DFT results

## Zn2CdMgTe4 (#119)
BEEF-vdW results
calculated band gap: 0.0 eV

## Cu2NiSn (P4/mmm)
r2SCAN+rVV10 results
calculated band gap: 0.0 eV

## C4H6N4O3S2 (#2), at 2 gigapascals
r2SCAN+D3(BJ)-ATM results
remark: doubtful: the cell isn't fully relaxed
calculated band gap: 3.4 eV

## AuRh3 (#65), at the lattice parameters of Pt3Au
DFT-PBEsol results
calculated band gap: 0.0 eV

## Al2HfF8 (#12), at the lattice parameters of HfGa2F8
DD-RSH-CAM results
calculated band gap: 5.8 eV

## Al6TiNi3Pt2 (#38), uniaxially strained by +1.5% along [100]
DFT-PBEsol results
calculated band gap: 0.0 eV

## AlYO3 (#62), +1% equibiaxial strain in (001)
DFT-r2SCAN results
calculated band gap: 6.3 eV

## Bi2Sn2Ca (#166), -2% equibiaxial strain in (10-10)
DFT-HSE06 results
calculated band gap: 0.0 eV

## Al2GaFe3 (#123)
DFT-PBEsol results
calculated band gap: 0.0 eV

## AlScN2 (#12), at the lattice parameters of InAlN2
DFT-PBEsol results
calculated band gap: 0.8 eV

## ScCuTe2 (#6), at the lattice parameters of CuAlTe2
HSE06+D3(BJ) results
calculated band gap: 1.7 eV

## B6Sb (#166)
PBEsol+D3(BJ) results
calculated band gap: 2.1 eV